Calculated properties

La2Y3ScTe6 (P-1, No. 2), neutral interstitial La, 36-atom supercell, elemental reference states; MACE-MPA-0 (machine-learned potential); E_form: 1.59 eV
Ag4Cu3 (R-3m), neutral Ag vacancy (next to 9 Ag and 3 Cu), 28-atom cell, Ag-rich; r2SCAN+SOC (remark: doubtful: it includes the strain energy of another functional's geometry); E_form: 0.75 eV